formula & case & functional & remark & oxygen-17 quadrupolar coupling C_Q [MHz] & quadrupolar asymmetry parameter ηQ \\
\hline
melt-quenched amorphous InGaZnO4 (quench rate 3 K/ps) & O atom (bonded to 1 In and 2 Ga; 3.56 Å from the defect) at interstitial H (charge -1; as a hydroxyl; nearest metals Ga at 2.4 Å, In at 2.6 Å, Ga at 2.7 Å, Ga at 2.9 Å and Zn at 3.1 Å) & DFT (r2SCAN) & such values missed their lab check; a learned potential made the glass; metals trap two of the electrons, and in HSE06 such forms are almost never as stable as charge +1 & 5.60 & 0.56 \\